Computed values

At the r²SCAN on r²SCAN+rVV10 geometries level, an F atom (bonded to Hf, and to Hf of the surface; one of 3 alike) of intact adsorbed HfF4 on HfO2 (amorphous, 6.7 surface OH per nm²) (surface coverage 0.84 nm⁻²) (remark: one small patch, and a learned potential made the glass) shows a Bader charge of F (ground state) of -0.76 e, a Bader charge of F (with the core hole, counting its charge) of -0.01 e, an adsorbate's gain of Bader electrons with the core hole (which overstates the charge transfer) of 0.24 and a range of the initial-state F 1s shifts over the like atoms (highest less lowest) of 0.27 eV.